Lu2S2Te (P-3m1) was studied in PET-OMat-S (machine-learned potential) (remark: without LO-TO splitting), where its maximum zone-center phonon frequency (no LO-TO splitting) equals 281 cm-1.